Calculated properties

Calculations on CH₃CH₂OH(ads) → CH₃CH₂O(ads) + H(ads) on Ru(0001) at a Cl precoverage of 5.9 nm⁻² (1.02 nm² cell) with harmonic transition-state theory on r2SCAN+rVV10//rev-vdW-DF2 (remark: the same calculation in rev-vdW-DF2 missed its lab check on clean surfaces' barriers) yield a log10 of the forward rate constant in s⁻¹ at 200 °C of 3.7, a log10 of the forward rate constant in s⁻¹ at 300 °C of 5.3, a log10 of the forward rate constant in s⁻¹ at 400 °C of 6.5 and a lg(k_rev/s⁻¹) at 300 °C, site-normalised, unit coverages of 4.9.